{"compound": "Au2TaF3", "space_group": "C2/c", "method": "r2SCAN meta-GGA", "density [g/cc]": 10.95, "energy above the convex hull of competing phases [meV per atom]": 74, "atomisation energy per atom [eV/atom]": 4.93, "D(E_F) [per eV per atom]": 0.18}